Calculated properties

The (110) surface plane of FrK$_2$As (Fm-3m) (8.8 Å film) was studied in r2SCAN, where its electron affinity equals 2.33 eV.